According to r2SCAN+rVV10, C2H7NS (Cc) has a quadrupole coupling size (S) of 37.1 MHz and a highest NQR line (S) of 18.5 MHz. At the r²SCAN level, Ni9ZnSi2 (P4/mmm) shows a unscreened plasma energy of free electrons of 3.01 eV, a least unscreened plasma energy over polarisations of 2.58 eV, a lowest plasmon of 18.96 eV, a plasmonic quality −ε1/ε2 at 633 nm of 0.48, a sunlight absorbed by an opaque piece of 33 % and a daylight through a 10 nm film of 19 %. According to r²SCAN, the rubidium thallium bismuth oxide Rb2TlBiO4 (I-4) has an energy above hull of 99 meV/atom, a cohesive energy of 3.35 eV/atom, a density of 6.23 g/cm³ and a formation energy with spin-orbit coupling of -1.133 eV/atom. At the r²SCAN level, intermetallic BaMgAuGa2 (Imm2) shows a mean Bader basin volume (Ba) of 26.7 Å³, a mean Bader basin volume (Mg) of 7.7 Å³, a mean Bader basin volume (Au) of 33.2 Å³ and a mean Bader basin volume (Ga) of 25.4 Å³. According to r²SCAN, intermetallic Sc4RhZn2Ga (R-3m) has an interband ε2 (0.5 eV) of 62, an interband ε2 (0.75 eV) of 46, an interband ε2 (1 eV) of 23, an interband ε2 (1.25 eV) of 19, an interband ε2 (1.5 eV) of 17 and an interband ε2 (2 eV) of 14. According to r2SCAN+rVV10, the potassium protactinium selenide K2PaSe3 (C2/m) has a volume of 31.1 Å³/atom. According to r2SCAN+rVV10, the calcium yttrium selenide Ca5Y3Se8 (R-3m) has a bulk modulus of 65 GPa. According to r2SCAN shifted to the HSE06 gap, the gadolinium yttrium tantalum oxide Gd2YTaO7 (Cmcm) has a refractive index at long wavelengths of 2.03, an electronic permittivity of 4.11, a refractive index at 589 nm of 2.06, a birefringence at long wavelengths of 0.049, a birefringence at 589 nm of 0.055 and a Abbe number of 39. At the r²SCAN level, the lanthanum palladium platinum silicide La2PdPtSi4 (Amm2) shows a nearest neighbours (Pd–Si) of 2.44 Å, a nearest neighbours (Pt–Si) of 2.44 Å, a nearest neighbours (Si–Si) of 2.46 Å and a nearest neighbours (La–Si) of 3.23 Å. According to r²SCAN, intermetallic Sr5MgGa4 (P4/mmm) has a plasma frequency of 4.46 eV, a rms Fermi velocity of 6.32 ×10⁵ m/s, a resistivity times mean free path of 16.4 ×10⁻¹⁶ Ω m², a lowest plasma frequency of 3.67 eV, a highest plasma frequency of 4.81 eV and a resistivity times mean free path along best axis of 14.5 ×10⁻¹⁶ Ω m². At the r2SCAN+rVV10 level, the magnesium manganese selenide Mg4MnSe5 (I-4) shows a distance to the next valence band of its spin of 0.01 eV. According to r²SCAN, intermetallic SrCa2Cu6 (P6/mmm) has a quadrupole coupling size (Ca) of 1.32 MHz, a highest NQR line (Ca) of 0.284 MHz, a field gradient Vzz (Cu) of 3.94 ×10²¹ V/m², a field gradient's asymmetry (Cu) of 0.36, a quadrupole coupling size (Cu) of 20.9 MHz and a highest NQR line (Cu) of 10.7 MHz.